{"compound": "model native CuO_x surface (Cu2O(100), 5.6 bridge-bonded OH per nm²) relative to an amorphous SiO2 surface (4.1 OH per nm²)", "system": "initial uptake of methoxo(methyl)bis(methylcyclopentadienyl)hafnium with no inhibitor, precursor partial pressure 10 Pa", "method": "transition-state theory on HSE06-D3(BJ)//r²SCAN+rVV10 (no better than guessing on published processes)", "remark": "r2SCAN+rVV10 missed its lab check on sticking probabilities; first steps on ideal surfaces, not a film's selectivity; one patch of a glass that a learned potential made; the reference surface relaxed to a lower form; the slab has a lower form; this approach missed its lab check on selectivity", "decimal log of the ratio of uptake rates on oxidized Cu and on SiO2 at 150 °C": -0.8, "decimal log of the ratio of uptake rates on oxidized Cu and on SiO2 at 250 °C": -1.8, "decimal log of the ratio of uptake rates on oxidized Cu and on SiO2 at 350 °C": -1.8}